First-principles data

SevenNet-l3i5 (machine-learned potential) gives MgZn2P2 (P-3m1) a frequency of the lowest Γ-point optical mode (negative values denote imaginary frequencies) of 70.35 cm⁻¹.

r²SCAN predicts that Cu2ZnI4 (I-42m, tetragonal) (+1% uniaxial strain along [100]) has a frequency of the lowest Γ-point optical mode (negative values denote imaginary frequencies) of 50.35 cm⁻¹, a one-third of the trace of the high-frequency dielectric tensor of 4.995 and a zero-frequency electronic refractive index (directional average) of 2.235.

HSE predicts that AgLa2Y (I-4m2, tetragonal) has a frequency of the lowest Γ-point optical mode (negative values denote imaginary frequencies) of -40.45 cm⁻¹.

r²SCAN gives WSi3C4 (Amm2, orthorhombic) (-3% biaxial strain in the (001) plane) a frequency of the lowest Γ-point optical mode (negative values denote imaginary frequencies) of 141.0 cm⁻¹.

HSE gives L12 TiRh3 (+3% uniaxial strain along [111], other dimensions held) a frequency of the lowest Γ-point optical mode (negative values denote imaginary frequencies) of 136.5 cm⁻¹.

SevenNet-l3i5 (machine-learned potential) gives HgCu3S3Te (R3m) a frequency of the lowest Γ-point optical mode (negative values denote imaginary frequencies) of 16.52 cm⁻¹.

r²SCAN gives V2AgPd5 (I4/mmm, tetragonal) (on the lattice of V2NiPd5) a frequency of the lowest Γ-point optical mode (negative values denote imaginary frequencies) of 71.70 cm⁻¹.

GGA-PBEsol predicts that MoAs2 (P63/mmc, hexagonal) (on the lattice of CrAs2) has a frequency of the lowest Γ-point optical mode (negative values denote imaginary frequencies) of 43.23 cm⁻¹.

SevenNet-l3i5 (machine-learned potential) gives Cs2SrCdBi2 (P-4m2, tetragonal) a frequency of the lowest Γ-point optical mode (negative values denote imaginary frequencies) of 29.13 cm⁻¹.

r²SCAN gives Ca3SeC3 (Cmmm, orthorhombic) (+1% uniaxial strain along [010]) a frequency of the lowest Γ-point optical mode (negative values denote imaginary frequencies) of 60.89 cm⁻¹.

r²SCAN gives MgRuCuSn (F-43m, cubic) a frequency of the lowest Γ-point optical mode (negative values denote imaginary frequencies) of 118.7 cm⁻¹, an electron-phonon coupling strength λ of 0.441 and a conduction-electron mean free path at 300 K of 6.907 nm.

PET-MAD-S 1.6+D3(BJ) (machine-learned potential) gives MgSc2Te4 (R-3m, rhombohedral) a frequency of the lowest Γ-point optical mode (negative values denote imaginary frequencies) of 36.88 cm⁻¹.